Computed values

ordered BiI0.5Cl0.5 (Cm) / DFT (r2SCAN) / max ν_NQR(²⁰⁹Bi) 296.1 MHz
Cs5AuBi2 (R-3m) / r²SCAN+rVV10 / max ν_NQR(²⁰⁹Bi) 52.9 MHz